DFT results

| Compound | Symmetry | System | Method | Remark | Result | measured |
|---|---|---|---|---|---|---|
| PtNi6Zn2 | C2/m | - | DFT-HSE06 | - | density of states within about 0.2 eV of the Fermi level 0.365 states/eV per atom; spin polarisation near the Fermi level -36.10 %; largest spin moment on one atom 0.860 μB | - |
| GaGe2Bi | I-42d | (110) face, 6.4 Å film | r2SCAN+SOC | - | surface energy 0.61 J/m2 | - |
| SnPt3Se8 | C2/m | Ga substituting for Pt (site 1 of 2), 1 in 6 | OFR2 | doubtful: it includes the strain energy of another functional's geometry | substitution energy 0.20 eV | - |
| Ca2PdAl3 | P63/mmc | - | DFT-PBEsol | - | lowest optical phonon at the zone centre (negative if imaginary) 104.0 cm⁻¹ | - |
| SnO2 | P-3m1 | - | r2SCAN+D3(BJ) | - | mean electron effective mass 0.29 m_e | SnO2 (P42/mnm): electron mass = 0.3 m_e (density-of-states) |
| Mg3Y2Au4 | - | (10-10) film, about 8 Å thick (on the ordered crystal's own axes), with Ag for the outermost Au | HSE12 | doubtful | density of states within about 0.2 eV of the Fermi level 0.389 states/eV per atom | - |
| Sc2PtPd | Fm-3m | (110) face, 13.8 Å film | DFT (LDA) | doubtful: it includes the strain energy of another functional's geometry | surface energy 1.44 J/m2 | - |
| Hf2MoGa5 | I4/mmm | neutral N interstitial (N_i), 32-atom cell | DFT-r2SCAN | - | density of states within about 0.4 eV of the Fermi level 0.435 states/eV per atom | - |
| Cs2HfBrI5 | I4mm | substitutional Cl on the Br site (Cl_Br), 1 in 4 | DFT-HSE06 | - | theoretical widest gap near the Fermi level 3.123 eV; theoretical gap between filled and empty levels 3.123 eV | - |
| TiMo6CrN8 | P-1 | - | DFT-r2SCAN | - | density of states within about 0.4 eV of the Fermi level 0.390 states/eV per atom | - |
| α-TcCl3 | - | substitutional Te on the Cl site (Te_Cl) (site 2 of 3), 1 in 18 | SCAN | - | net spin moment of the cell 1 μB; largest spin moment on one atom 0.423 μB | - |
| ordered MoReS3.5Se0.5 | Pm | neutral S vacancy (V_S) (site 1 of 7), 24-atom cell | HSE06+D3(BJ) | - | density of states within about 0.4 eV of the Fermi level 0.269 states/eV per atom | - |
| CaMgF4 | P4/mmm | - | HSE06+BSE | - | refractive index at 589 nm with excitons 1.543 | - |
| In2F3 | C2/m | - | DFT-HSE06 | - | theoretical band gap 2.02 eV | - |
| MgCd3Te4 | Cm | (010) surface, 9.2 Å film | DFT-r2SCAN | - | surface energy 0.26 J/m2 | - |
| Ga5P4Sb | I-4 | (100) surface, 4.4 Å film | HSE12s+SOC | - | work function 4.43 eV | - |
| Cu3BiSe4 | I-42m | substitutional W on the Bi site (W_Bi), 1 in 4 | DFT-PBEsol | - | substitution energy 0.79 eV | - |
| Ba3CaNi | R-3m | substitutional Co on the Ni site (Co_Ni), 1 in 7 | DFT-HSE06 | - | substitution energy 1.74 eV | - |
| CaMg14Hf | P-6m2 | neutral Mg vacancy (V_Mg) (next to 12 Mg), 32-atom cell, from the pure elements | BEEF-vdW | doubtful: it includes the strain energy of another functional's geometry | formation energy 0.83 eV | - |
| Sc8Ta | I4/mmm | neutral Sc self-interstitial (Sc_i), 27-atom cell | DFT-r2SCAN | - | density of states within about 0.4 eV of the Fermi level 1.285 states/eV per atom | - |
| ordered Mg0.5Zn0.25Hg0.25Se | Cm | - | MS1 | doubtful: the cell isn't fully relaxed | volume 26.3 Å³/atom | - |
| Sc4GaC2Sb | P-6m2 | (11-20) face, 6.6 Å film | DFT-r2SCAN | - | density of states within about 0.2 eV of the Fermi level 0.192 states/eV per atom | - |
| La8SnSb3Te4 | R-3m | neutral Sb antisite on the Te site (Sb_Te) (site 1 of 2), 32-atom cell | DFT-HSE06 | - | density of states within about 0.4 eV of the Fermi level 0.287 states/eV per atom | - |
| YScN2 | P-3m1 | neutral N vacancy (V_N) (next to 3 Sc and 3 Y), 48-atom cell | DFT-PBEsol | doubtful | net spin moment of the cell 0.125 μB; largest spin moment on one atom 0.004 μB | - |
| PrAuAl | Pnma | - | DFT-HSE06 | - | theoretical band gap 0.00 eV | - |
| CdZnSe2 | R3m | (11-20) surface, 10.3 Å film | DFT-r2SCAN | - | surface energy 0.33 J/m2 | - |
| CoNiCu4 | Cm | (010) face, 6.1 Å film | DFT-PBEsol | - | net magnetic moment 0.35 μB/atom | - |
| WRh8 | I4/mmm | - | DFT-PBEsol | - | volume 13.7 Å³/atom | - |
| YSO | Cmce | neutral Y vacancy (V_Y), 36-atom cell, from the pure elements | r2SCAN-L | doubtful: it includes the strain energy of another functional's geometry | formation energy 9.82 eV | - |
| LaGa2Ge2 | P-3m1 | (11-20) surface, 4.4 Å film | PET-OMat-S (machine-learned potential) | - | surface energy 0.69 J/m2 | - |
| Rb3KZn2SnPb | Pm | - | DFT-r2SCAN | - | mean electron effective mass 0.54 m_e | - |
| Cs2Pt3Te4 | Fmmm | (110) face, 6.0 Å film | DFT-PBEsol | - | work function 3.25 eV | - |